Computed values

MACE-MPA-0 (machine-learned potential) gives Cu2HgGeOTe3 (space group No. 8) a formation energy per atom of -0.28 eV/atom. r²SCAN+rVV10 gives orthorhombic molybdic anhydride (+2.4% biaxial strain in the (010) plane) a longest O–X distance (X = first-shell neighbor) of 1.940 Å and an ε_⊥ (normal to the (010) plane) of -0.718 %.